alpha-cristobalite SiO₂ (101) surface carrying 4.9 × 10¹⁴ single silanols/cm², band of the O-H stretch of weakly hydrogen-bonded OH bonded to Si (the higher in wavenumber of 2 such; one mode per cell) at the reacting site after the step O-H* + BCl3 → O-BCl2* + HCl, cell area 1.6 nm² by rev-vdW-DF2 (remark: the product may have lower forms) → average length of the stretching bonds 0.976 angstrom